First-principles data

a-InGaZnO4 (low density, 5.53 g/cc), In atom (with a share of the trapped electrons; neighbours O at 2.22, 2.31, 2.36 and 2.43 Å; nearest metal Zn at 2.96 Å; 2.47 Å from the defect) at interstitial H (charge -1; as a hydroxyl; nearest metals Zn at 2.4 Å, In at 2.5 Å, In at 2.5 Å, In at 2.6 Å and Ga at 2.9 Å) by LAK on r²SCAN geometries (remark: such values missed their lab check, which had only other elements; a learned potential made the glass; it may ionize in a larger cell; metals trap two of the electrons, and in HSE06 such forms are almost never as stable as charge +1) -> ¹¹⁵In quadrupolar coupling constant C_Q 173 MHz, quadrupolar asymmetry parameter η_Q 0.69